DFT results

When the (110) facet of chalcopyrite MgGeP2 (8.2-Å-thick slab) is calculated with PBE, the surface energy is 0.69 J m-2.

When the (110) facet of ScYN2 [P4/mmm] (7.1-Å-thick slab) is calculated with SevenNet-l3i5 (machine-learned potential), the surface energy is 0.88 J m-2.

We ran PET-MAD-S 1.6 (machine-learned potential) on the (100) facet of Zr2Ga [I4/mcm] (6.6-Å-thick slab) and found that its surface energy is 2.18 J m-2.

We ran r²SCAN+rVV10 on the (0001) surface of β-Si3N4 [P63/m] (7.3 Å film) (remark: doubtful: it includes the strain energy of another functional's geometry) and found that its surface energy is 3.21 J m-2. Experimentally, Si3N4 (phase not stated) has a mean surface energy of 1.8 J/m² (powder, clean, not oxidised).

We ran LDA on the (10-11) facet of SnSb2S2Te2 [R-3m] (3.5-Å-thick slab) (remark: doubtful: it includes the strain energy of another functional's geometry) and found that its surface energy is 0.52 J m-2.

We ran PBE on the (110) facet of InAlN2 [I-42d] (8.4-Å-thick slab) and found that its surface energy is 1.72 J m-2.

When the (11-20) facet of ScInN2 [P3m1] (7.1-Å-thick slab) is calculated with optB88-vdW (remark: doubtful: it includes the strain energy of another functional's geometry), the surface energy is 1.67 J m-2.

We ran PW91 on the (001) surface of Pd [Fm-3m] (13.6 Å film) (remark: doubtful: it includes the strain energy of another functional's geometry) and found that its surface energy is 1.47 J m-2. In experiments on Pd (fcc, Fm-3m), the mean surface energy is 2.1 J/m².

When the (10-10) facet of MgGeN2 [R-3m] (3.4-Å-thick slab) is calculated with PBE+D3 (remark: doubtful: it includes the strain energy of another functional's geometry), the surface energy is 2.59 J m-2.

We ran LDA on the (001) facet of CrSi [P213] (4.5-Å-thick slab) (remark: doubtful) and found that its surface energy is 2.15 J m-2.

We ran r²SCAN on the (001) facet of molybdomenite (PbSeO3) (6.4-Å-thick slab) and found that its surface energy is 0.16 J m-2.

We ran PBEsol on the (010) facet of cotunnite-type CaH2 [Pnma] (3.5-Å-thick slab) and found that its surface energy is 0.66 J m-2.

We ran PBEsol+D3(BJ) on the (110) facet of zinc-blende HgS (4.2-Å-thick slab) (remark: doubtful: it includes the strain energy of another functional's geometry) and found that its surface energy is 0.39 J m-2.

We ran PBE on the (10-10) facet of NbC [P63/mmc] (6.4-Å-thick slab) and found that its surface energy is 2.00 J m-2. In the lab, NbC (Fm-3m) shows a mean surface energy of 2.35 J/m².

We ran PW91 on the (0001) facet of 4H hexagonal Ag (7.0-Å-thick slab) and found that its surface energy is 0.93 J m-2. In the lab, Ag (phase not stated) shows a mean surface energy of 1.12 J/m² (at melting point).

We ran PBEsol on the (010) facet of VNbO4 [P21/c] (4.7-Å-thick slab) and found that its surface energy is 1.02 J m-2.